[r2SCAN with HSE06 band edges] fluorite CeO2, Ir atom occupying a Ce lattice site (remark: spin-orbit coupling matters here, and is left out; less sure for a partly filled d or f shell; r2SCAN misplaces the host's 4f levels; the host's gap may be too narrow): trap level Et − Ev (-/3-) = 2.60 eV, trap depth Ec − Et (-/3-) = 1.03 eV
[HSE06 hybrid DFT] As on Ga's site with added H near the interface of Al2O3 on As-terminated In0.5Ga0.5As(001), 2.3 Å into the In0.5Ga0.5As from interface 1, the upper As-terminated (001) face of In0.5Ga0.5As against Al2O3 (remark: one site in one model; a metastable level; this method missed its lab check): defect transition level (0/-1) above EV of In0.5Ga0.5As = 0.50 eV
[r2SCAN meta-GGA] amorphous In-Ga-Zn oxide (In:Ga:Zn = 1:3:2), O atom (bonded to 2 In and 2 Ga; 3.88 Å from the defect) at an O vacancy (charge +2; the missing O was bonded to 2 Ga and 1 Zn; nearest metals Ga at 2.0 Å, Zn at 2.2 Å, Ga at 2.2 Å, Ga at 2.9 Å and Ga at 2.9 Å) (remark: such values missed their lab check; a learned potential made the glass): ¹⁷O quadrupolar coupling constant C_Q = -2.67 MHz, electric field gradient asymmetry parameter = 0.71
[r2SCAN molecular dynamics] Br/Si(100)-(2×1) (two Br per dimer, one on each atom), one impact of a neutral 75 eV Ar atom, perpendicular impact 0.1 Å from the topmost atom (Br), trajectory 0.10 Å from Br at +2.1 Å relative to the top and 0.70 Å from Si at the top, substrate T = 0 K, depth referenced to the highest host atom, negative values above it (remark: one trajectory, not a mean): distance from the projectile to the nearest atom at 0.7 fs = 3.88 Å, distance from the projectile to the nearest atom at 4.1 fs = 3.23 Å, distance from the projectile to the nearest atom at 7.5 fs = 2.58 Å, distance from the projectile to the nearest atom at 11 fs = 1.94 Å, distance from the projectile to the nearest atom at 14.8 fs = 1.34 Å, distance from the projectile to the nearest atom at 16.6 fs = 1.24 Å
[HSE06 ΔSCF on r2SCAN geometries] rhombohedral LaAlO3 [R-3c], Mg on Al's site next to N on O's site, charge +2, atom: N with 2 O at 1.46 to 1.51 Å, 1 Al at 1.84 Å and 2 La at 2.42 to 2.66 Å, part of the defect (remark: such values missed their lab check): N 1s core-level binding energy shift relative to substitutional N on the O site in charge state -1 = 6.88 eV
[r2SCAN+rVV10 on rescaled PBEsol geometries] TiN [Fm-3m], (331) surface, unreconstructed, vicinal to Ti-ended (111), second lowest-energy edge termination in PBEsol at midway chemical potentials, whose least coordinated atom is Ti with 2 neighbours, with 0.33 fewer N atoms per period than the crystal and its terraces would have (remark: not checked against measurements; run without spin, though a magnetic state lies lower): WF = 3.9 eV [observed: TiN (Fm-3m): work function = 4.7 eV]
[ωB97M-V//ωB97X-D3(BJ)] gas-phase dissociation Pt(OH)(acac)⁺ → Pt(acac)⁺ + OH, acac: acetylacetonato (remark: not checked against measurements): fragmentation energy at 0 K = 2.73 eV
[r2SCAN meta-GGA] amorphous Ga-Zn oxide (Ga:Zn = 1:2), Zn atom (bonded to 4 O; 3.62 Å from the defect) at an O vacancy holding one H (charge +1; as H on metal; the missing O was bonded to 2 Ga and 1 Zn; nearest metals Zn at 1.9 Å, Ga at 2.0 Å, Ga at 2.4 Å, Zn at 3.2 Å and Ga at 3.3 Å) (remark: such values missed their lab check; a learned potential made the glass; the sign means little, as η is near 1): ⁶⁷Zn quadrupolar coupling constant C_Q = 14.0 MHz, electric field gradient asymmetry parameter = 0.97
[binary-encounter-Bethe (BEB) theory on G0W0 levels//ωB97X-D3(BJ)] gaseous pyrazole (remark: not checked against measurements): Maxwellian electron-impact ionization rate coefficient at Te = 2 eV = 3.3e-16 m³/s, Maxwellian electron-impact ionization rate coefficient at Te = 3 eV = 2.4e-15 m³/s, Maxwellian electron-impact ionization rate coefficient at Te = 5 eV = 1.5e-14 m³/s, Maxwellian electron-impact ionization rate coefficient at Te = 10 eV = 7.5e-14 m³/s
[rev-vdW-DF2] bare RuAl(110), ordered monolayer of the carboxylic acid C12H24O3 (R-COOH → RCOO* + ½ H2, R = 11-hydroxyundecyl), 5.32 molecules per nm², 2 per cell (remark: this kind of calculation missed its lab check; r2SCAN+rVV10's magnetism here may be an artefact; such changes were mostly too negative): work function difference (coated minus uncoated) = -0.79 eV
[LAK on r2SCAN geometries] amorphous Ga-Zn-O with Ga:Zn = 2:1, Ga atom (bonded to 5 O at 1.89 to 1.96 Å), quenched sample no. 6, free of defects (remark: such values missed their lab check; a learned potential made the glass): ⁷¹Ga quadrupole coupling constant (C_Q) = -8.0 MHz
[HSE06 on r2SCAN geometries] Cd-substituted 4H-SiC (P63mc, 2.78% of C atoms replaced, dopant density 1.3×10²¹ cm⁻³), charge-neutral periodic doping, hexagonal site bonded to 4 silicon atoms, cell fixed to the undoped r2SCAN lattice, dopant site symmetry 3m, no spin-orbit interaction (remark: not checked against measurements; another form is close in energy, and other methods may prefer it): proportion of the CBM wavefunction residing on Cd = 7.7 %, minority-spin CBM minus majority-spin CBM = 0.018 eV
[HSE06 ΔSCF on r2SCAN+rVV10 geometries] bare Si0.5Ge0.5(100), with buckled dimers (p(2×2)), N atom (in H6NSi2; bonded to 2 Si, and to Si of the surface) of reacted trisilylamine (split into SiH3 (on Ge) and H6NSi2 (on Si)), coverage 0.82 per nm² (remark: its lab check passed, but had no case like this; one random arrangement of the alloy; other products may be lower): N 1s BE (vs. E_vac of the adsorbate-free surface, one-point calibration to experiment) = 402.34 eV
[rev-vdW-DF2] solid Ga2(tBu)4(CH5N2)2 (CH5N2 has SMILES C[N-]N), molecular crystal, space group P21/c, 2 formula units per primitive cell, hypothetical packing copied from the Al analogue, an ordered model of a disordered crystal: average length of the Ga–N bonds = 2.031 Å, average length of the Ga–C bonds = 2.030 Å, shortest intermolecular hydrogen–hydrogen contact distance = 2.27 Å, nearest C–H distance between neighboring molecules = 2.85 Å, shortest intermolecular carbon–carbon contact distance = 3.47 Å
[r2SCAN meta-GGA] amorphous In-Ga-O with In:Ga = 2:1, O atom (bonded to 3 In; 3.30 Å from the defect) at an O vacancy holding one H (charge -1; as H on metal; the missing O was bonded to 4 In; nearest metals In at 2.0 Å, In at 2.2 Å, In at 2.4 Å, In at 2.6 Å and Ga at 3.4 Å) (remark: not checked against measurements; a learned potential made the glass; it may ionize in a larger cell; metals trap two of the electrons, and in HSE06 such forms are almost never as stable as charge +1; includes a lasting rearrangement of the glass; without the cell's charged background, about 0.2 eV higher per unit of positive charge; with the core hole its sign may differ): O 1s XPS binding energy shift (initial-state approximation) referenced to the mean of all O sites in the defect-free film = -0.10 eV, O 1s binding energy shift in the initial-state approximation, relative to the same atom without the defect = 0.00 eV
[G0W0@ωB97X-D3(BJ)//ωB97X-D3(BJ)] gaseous B(NH2)2, name: diamidoboron (remark: not checked against measurements): binding energy of occupied level 1, counted from the highest, with levels of like energy grouped = 7.9 eV, binding energy of occupied level 2, counted from the highest, with levels of like energy grouped = 9.8 eV, binding energy of occupied level 3, counted from the highest, with levels of like energy grouped = 11.8 eV, binding energy of occupied level 4, counted from the highest, with levels of like energy grouped = 15.3 eV, binding energy of occupied level 5, counted from the highest, with levels of like energy grouped = 17.0 eV, binding energy of occupied level 6, counted from the highest, with levels of like energy grouped = 17.5 eV
[ωB97M-V//r2SCAN+rVV10] aniline adsorbed on chlorinated α-Al2O3(0001), with 5.1 terminal Cl and 5.1 bridging OH per nm², coverage 0.73 per nm², intact (remark: not checked against measurements; distant slab atoms move, so it may depend on the cell's size; at best metastable, as a reacted form is lower in r2SCAN+rVV10): E_slab+ads − E_slab − E_ads,free = -0.96 eV
[r2SCAN+rVV10//rev-vdW-DF2] atomic O on Cp-precovered Ir(111) (1.2 Cp/nm²), supercell area of 1.61 nm² (remark: the same calculation in rev-vdW-DF2 missed its lab check on clean surfaces): formation energy referenced to gas-phase H2O and H2 = 0.46 eV
[r2SCAN meta-GGA] Li-P co-doped wurtzite GaN with 8.33% Li and 8.33% P on the cation sites, zero stress, single Ga40Li4P4N48 SQS, homogeneous polarization switching via the nonpolar h-BN-like phase (remark: not checked against measurements): activation barrier for ferroelectric switching = 368.7 meV per formula unit, total energy change on polarization reversal with the dopant configuration frozen = 9.4 meV per formula unit, half the switched polarization along c = 135.6 μC cm⁻²
[r2SCAN meta-GGA] ferroelectric LiO3Ta, Au atom occupying a Ta lattice site (remark: the spin is unsure): no. of unpaired e⁻ (charge +3) = 3, no. of unpaired e⁻ (charge +2) = 2, no. of unpaired e⁻ (charge +1) = 1, no. of unpaired e⁻ (charge 0) = 0.0, no. of unpaired e⁻ (charge -1) = 1, no. of unpaired e⁻ (charge -3) = 1
[ωB97X-D3(BJ)] InCl3 + BBr3 → InBrCl2 + BBr2Cl (gas-phase ligand exchange): entropy change of the reaction at 298 K and 1 bar = 16.5 J/(mol K), ZPE correction to ΔH_rxn = 0.6 kJ/mol
[CCSD(T)//ωB97X-D3(BJ)] the gas-phase oxidative addition CoCl2 + CH3OH → CoH(CH3O)Cl2 (remark: the same calculation in ωB97M-V missed its lab check on activation energies; a large T1 diagnostic; its basis overbinds saddles with such heavy atoms, so the barrier is probably too low): ΔH‡(298 K) relative to separated reactants on the doublet surface = 204.8 kJ/mol
[ωB97X-D3(BJ)] gaseous VEt3(OH), name: triethyl(hydroxo)vanadium: maximum C-V-O angle = 117 °
[r2SCAN+rVV10] t-ZrO2 (101) slab in vacuum (P42/nmc, 6 cation layers), indexed on a 3.6 × 3.6 × 5.2 Å cell, with 2 H2O taken up on each face, doped with 1 Ge for Zr per 45 Å² cell, dopants in the middle layers (remark: not checked against measurements): average effective coordination number of Ge = 4.0, mean Ge bond distance = 1.809 Å, average atoms-in-molecules (AIM) charge on germanium = 2.46 e, mean change in the vectors of bonds distant from the dopant sites = 0.05 Å
[r2SCAN+rVV10] α-cristobalite SiO2(101) with 4.9 single silanols per nm², band of the rock of CH3 bonded to Si (mixed with the motion of the slab's own bonds; the 3rd highest in wavenumber of 3 such; one mode per cell) at the reacting site after the step O-H* + SiMe3(NMe2) → O-SiMe3* + HNMe2, 1.6 nm² cell (remark: not checked against measurements; the product may have lower forms; less sure, as it couples to atoms that were held): IR band intensity per simulation cell (electric field along the surface normal) = 4.3 km/mol
[r2SCAN meta-GGA] am-In2O3, O atom (bonded to 4 In; 2.82 Å from the defect) at an O vacancy holding one H (charge +1; as H on metal; the missing O was bonded to 4 In; nearest metals In at 2.0 Å, In at 2.4 Å, In at 2.5 Å, In at 2.6 Å and In at 3.4 Å) (remark: not checked against measurements; a learned potential made the glass; without the cell's charged background, about 0.2 eV higher per unit of positive charge; with the core hole its sign may differ): O 1s XPS binding energy shift (initial-state approximation) referenced to the mean of all O sites in the defect-free film = 0.26 eV, O 1s binding energy shift in the initial-state approximation, relative to the same atom without the defect = 0.19 eV
[HSE06 hybrid DFT] rock-salt MgO, Nb atom occupying a Mg lattice site, charge +1, spin 1, about D4h symmetry, nucleus: Nb with 6 O at 2.11 to 2.18 Å, part of the defect and with the most spin: net spin within the atom's Voronoi cell = 1.502 electrons, PAW-sphere s spin population of the atom = 0.010 electrons, spin-up minus spin-down p occupation in the atom's PAW sphere = 0.011 electrons, integrated d spin density inside the atomic PAW sphere = 1.464 electrons
[rev-vdW-DF2] β-Si3N4(0001) with surface densities of 6.0 nm⁻² for NH2 and 6.0 nm⁻² for NH, band of the Si-N stretch of NH2 bonded to Hf and Si (mixed with the Si-N stretch of NH bonded to Hf and Si; symmetric Si-N stretch of N bonded to Hf and two Si; the higher in wavenumber of 2 such; 2 modes per cell) at the reacting site after the step N-H* + N-HfCl3* → (N)2HfCl2* + HCl (earlier: HfCl4 binds at N-H and loses Cl as HCl), 1.5 nm² surface cell (remark: such values missed their lab check in r2SCAN+rVV10; the product may have lower forms): harmonic freq. (intensity-weighted avg.) = 793 cm⁻¹
[r2SCAN ΔSCF on r2SCAN+rVV10 geometries] p(2×1)-O/W(110) (0.5 ML, threefold hollow), surface W atom (bonded to H, O and 10 W; 1.2 Å below the adsorbate-free surface's top heavy atom; one of 2 alike) beside the adsorbed product of the step H2 → H* + H* (H2 dissociates at a bond to H), θ = 0.88 nm⁻² (remark: its lab check passed, but had no case like this; the product may have lower forms): W 4f7/2 core-level binding energy relative to EF (calibrated against one experimental peak) = 31.57 eV, W 4f7/2 binding energy shift relative to the substrate peak = 0.18 eV, initial-state contribution to the W 4f7/2 core-level shift relative to the substrate peak = 0.30 eV, relaxation contribution to the W 4f7/2 chemical shift with respect to the substrate peak = -0.12 eV
[rev-vdW-DF2] reaction SiH2I2* → SiHI2* + H* on Si-terminated tetragonal MoSi2(112) precovered with 3.6 (Cp) per nm², supercell area of 1.65 nm² (remark: this method missed its lab check on clean surfaces' barriers; the layer rearranges into a higher form than its reference, and a lower one may exist; the search may have missed a lower arrangement of the layer; the barrier may be too low, as DFT didn't follow the whole path): activation energy from the adsorbed reactant = 1.32 eV, reverse reaction barrier with respect to separately adsorbed products = 1.16 eV, apparent activation energy relative to the gas-phase reactant = 0.91 eV
[DD-PBE0 on r2SCAN geometries] Sn interstitial defect in hydrogenated amorphous silicon nitride with excess Si (SiN:H, 13 at.% H), EF at midgap (remark: not checked against measurements; the glass is a bond-switching model; no lower charge was tried): ground-state charge state = 0.00 e
[r2SCAN+rVV10//rev-vdW-DF2] TiF4 adsorbed on the Al-terminated (110) face of Al3Ti after preadsorption of 7.1 CH3 species per nm², supercell area of 1.4 nm² (remark: the layer has a lower arrangement that the search missed; the search may have missed a lower arrangement of the layer; the layer is metastable; a rough estimate, and no saddle): ΔE_pen of the molecule through the layer, relative to the free gas-phase molecule = 0.15 eV